DFT results

Compound & Symmetry & System & Theory & Remark & Result \\
\hline
Ca$_2$Pd$_4$SiGeAs$_2$ & No. 38 & - & PBEsol & - & volume 18.0 Å³ per atom \\
Al$_5$P$_2$As$_3$ & No. 119 & under biaxial strain of +2% in the (110) plane, other dimensions fixed & r²SCAN+D3(BJ)-ATM & - & mean electronic relative permittivity 7.973; long-wavelength refractive index (mean over directions) 2.824 \\
HfPd$_6$Zn & No. 123 & (001) plane strained biaxially by +0.75% & PBEsol & - & volume 14.9 Å³ per atom \\
NaHgSbSe4 & I-4 & - & MACE-MPA-0 (machine-learned potential) & doubtful: it relaxed to a cell whose proportions differ from the given one's by over 8% & volume 34.2 Å³ per atom \\